DFT results

Formula; Symmetry; Case; Method; Result
rhombohedral Sr6CdSn(BO3)6; R-3, No. 148; -; DFT (r2SCAN); "r.m.s. amplitude of thermal vibration of Sr along the c-axis at T = 298 K 0.086 Å; Sr RMS displacement ⊥ c at 298 K 0.091 Å; r.m.s. amplitude of thermal vibration of Cd along the c-axis at T = 298 K 0.078 Å; Cd RMS displacement ⊥ c at 298 K 0.086 Å; r.m.s. amplitude of thermal vibration of Sn along the c-axis at T = 298 K 0.062 Å; Sn RMS displacement ⊥ c at 298 K 0.067 Å"
cubic silver orthothiophosphate (Ag3PS4); P-43n, No. 218; conduction electrons; r²SCAN + spin-orbit coupling; "largest ratio of power factor to scattering time at 300 K 2.0 ×10¹⁰ W/(m K² s); largest ratio of power factor to scattering time at 600 K 5.4 ×10¹⁰ W/(m K² s); largest ratio of power factor to scattering time at 900 K 18 ×10¹⁰ W/(m K² s)"